Computed values

Crystal; Theory; Shortest film–substrate distance [Å]; Interface dipole [eV]
Ag(110)/Sc4C3(110) interface; r2SCAN+rVV10; 2.22; 1.80
Pb(111)/MnO(100) interface; r2SCAN+rVV10; 2.96; 0.448
Pt(100)/Y3Al5O12(100) interface; r2SCAN+rVV10; 2.04; 1.46
ZrTe(10-11)/InSe(0001) [P6_3/mmc] interface, coincidence cell 2; r2SCAN+rVV10; 2.67; -1.69
hexagonal La(0001)/SrZn2As2(10-11) interface, coincidence cell 3; r2SCAN+rVV10; 2.91; 0.417
Cs(110)/GaP(110) interface; r2SCAN+rVV10; 3.41; -2.40
TiB(101)/SrN2O6(100) interface; r2SCAN+rVV10; 1.83; -0.648
Mo2C(101)/KHoS2(0001) interface; r2SCAN+rVV10; 2.65; 3.74